Simulation summary

binary-encounter-Bethe (BEB) theory on Hartree-Fock orbitals with an ωB97M-V threshold predicts that gaseous COBr (name: bromooxocarbon) (remark: not checked against measurements) has an electron-impact total ionization cross section (TICS) at 100 eV of 6.32 Å², an electron-impact total ionization cross section (TICS) at 200 eV of 5.05 Å², an electron-impact total ionization cross section (TICS) at 500 eV of 2.98 Å² and an electron-impact total ionization cross section (TICS) at 1000 eV of 1.82 Å². HSE06 on r2SCAN geometries predicts that an O atom (bonded to 1 In and 3 Zn; 3.57 Å from the defect) at an O vacancy holding one H (charge +1; as H on metal; the missing O was bonded to 1 In and 3 Zn; nearest metals Zn at 1.9 Å, Zn at 2.0 Å, Zn at 2.2 Å, In at 2.4 Å and Zn at 3.0 Å) in amorphous In-Zn oxide (In:Zn = 1:1) (remark: such values missed their lab check; a learned potential made the glass; the sign means little, as η is near 1) has a NQCC C_Q for ¹⁷O of -3.07 MHz.